First-principles data

LaSc$_3$As$_4$Te$_4$ (Pm) by DFT (r2SCAN) → ΔH$_{mix}$ relative to ScAsTe (Pnma) and LaAsTe (Pnma) 25.46 meV atom⁻¹